r²SCAN with HSE06 band edges gives F vacancy in ScRhF6 (space group R-3) a number of unpaired electrons in the +1 charge state of 0.00, a number of unpaired electrons in the 0 charge state of 1 and a number of unpaired electrons in the -1 charge state of 0.00. r²SCAN with HSE06 band edges predicts that Hf on Cu's site in Cu2HfTe3 (space group C2/m) (site 4i at 0.05 0 0.15) (remark: further charges may be stable) has a number of unpaired electrons in the +2 charge state of 1 and a number of unpaired electrons in the +1 charge state of 2. r²SCAN with HSE06 band edges gives interstitial Mg in MgNH (space group P6/m) a number of unpaired electrons in the +2 charge state of 0.00, a number of unpaired electrons in the +1 charge state of 1 and a number of unpaired electrons in the 0 charge state of 0.00. r²SCAN with HSE06 band edges predicts that O vacancy in Ca3SbBO3 (space group P63/mmc) has a number of unpaired electrons in the +2 charge state of 0.00, a number of unpaired electrons in the +1 charge state of 1 and a number of unpaired electrons in the 0 charge state of 0.00.